Simulation summary

Compound  Symmetry  Functional  Result  expt.
Mg<sub>2</sub>SeS  R-3m  HSE06 hybrid DFT  calculated least direct gap 3.74 eV  -
W<sub>2</sub>HCl<sub>5</sub>  Cm  r2SCAN+U+rVV10  calculated least direct gap 3.81 eV  -
SrNb<sub>2</sub>Si<sub>4</sub>O<sub>14</sub>  Pc  HSE06 hybrid DFT  calculated least direct gap 5.40 eV  -
Na3InAs2  Ibam  HSE06 hybrid DFT  calculated least direct gap 1.05 eV  -
GeSbTe<sub>3</sub>  R-3  HSE06+D3  calculated least direct gap 0.38 eV; density 6.33 g/cm³; energy above competing phases 8 meV/atom  -
LaEuSbTe  P4/mmm  r2SCANh  calculated least direct gap 0.20 eV; density 6.32 g/cm³; energy above competing phases 32 meV/atom  -
ordered Hg₀.₅Zn₀.₅BeS₂  #121  HSE06 hybrid DFT  calculated least direct gap 3.13 eV  -
Ga<sub>2</sub>As<sub>2</sub>H<sub>2</sub>ICl  Pm  HSE06+D3  calculated least direct gap 1.62 eV; calculated band gap with spin-orbit coupling 1.51 eV; density 4.19 g/cm³; energy above competing phases 55 meV/atom  -
sinoite (Si<sub>2</sub>ON<sub>2</sub>)  -  HSE06 hybrid DFT  calculated least direct gap 6.63 eV  -
CsBiSc<sub>2</sub>O<sub>6</sub> (cesium bismuth scandium oxide)  R-3  r2SCAN meta-GGA  calculated least direct gap 2.77 eV  -
CaRe<sub>2</sub>O<sub>8</sub> (calcium rhenium oxide)  P2<sub>1</sub>3  HSE06 hybrid DFT  calculated least direct gap 5.88 eV  -
C<sub>10</sub>H<sub>17</sub>  P-1  HSE06+D3  calculated least direct gap 3.77 eV  -
Na<sub>2</sub>LiSrCa<sub>2</sub>Mg<sub>3</sub>Sb<sub>2</sub>PTe<sub>3</sub>  Cm  r2SCANh  calculated least direct gap 2.80 eV; density 3.70 g/cm³; energy above competing phases 86 meV/atom  -
CuCdBeGaTe<sub>4</sub>  I-4  r2SCAN meta-GGA  calculated least direct gap 1.27 eV  -
ZrO2  P42/nmc  HSE06 hybrid DFT  calculated least direct gap 5.80 eV  ZrO2 (tetragonal, P42/nmc): smallest direct gap 5.87 eV (film, nanostructure, 5 nm layers in Al2O3 nanolaminate, Al2O3 absorption subtracted, optical transmission and reflection)
HgBe<sub>3</sub>Te<sub>4</sub> (mercury beryllium telluride)  I-42m  HSEsol  calculated least direct gap 2.32 eV; calculated band gap with spin-orbit coupling 1.58 eV; density 6.26 g/cm³; energy above competing phases 33 meV/atom  -
Ba<sub>2</sub>ZnF<sub>6</sub> (barium zinc fluoride)  I4/mmm  HSE06 hybrid DFT  calculated least direct gap 8.12 eV  -
GeOF<sub>2</sub>  P3<sub>1</sub>21  HSE06 hybrid DFT  calculated least direct gap 6.35 eV; density 3.23 g/cm³; energy above competing phases 2 meV/atom  -
GeO<sub>2</sub>  I4/m  HSE06 hybrid DFT  calculated least direct gap 5.05 eV; density 5.12 g/cm³  GeO2 (rutile, P42/mnm): band gap 4.68 eV; GeO2 (tetragonal, P42/mnm): density 6.239 g/cm³ (298 K)
Rb<sub>4</sub>TeO<sub>5</sub>  P-1  HSE06 hybrid DFT  calculated least direct gap 3.35 eV  -
ZrO(O<sub>2</sub>)  P2<sub>1</sub>/m  HSE06 hybrid DFT  calculated least direct gap 5.34 eV  -
CaAs2O6  P-31m  r2SCAN+rVV10  calculated least direct gap 4.84 eV  -
GdAgTi<sub>2</sub>O<sub>6</sub> (gadolinium silver titanium oxide)  Pmn2<sub>1</sub>  HSE06 hybrid DFT  calculated least direct gap 3.06 eV; calculated band gap with spin-orbit coupling 2.94 eV  -
Zn<sub>13</sub>Sb<sub>10</sub> (zinc antimonide)  C2  HSE06 hybrid DFT  calculated least direct gap 0.83 eV  -